Computed values

Li5Zn2Ni3In5O15 (space group Imm2) by DFT-r2SCAN => density 6.26 g/cm³, energy above competing phases 28 meV/atom, cohesive energy 4.37 eV/atom
NaBa4Ga2B8O18Br3 (space group P42nm) by DFT-r2SCAN => density 4.25 g/cm³, energy above competing phases -14 meV/atom, cohesive energy 6.01 eV/atom
Rb2FeTiO4 (space group I-4) by r2SCAN+U => density 4.11 g/cm³, energy above competing phases 16 meV/atom
MgW4O12 (magnesium tungsten oxide) (space group P1) by r2SCAN+U => density 7.63 g/cm³, energy above competing phases 79 meV/atom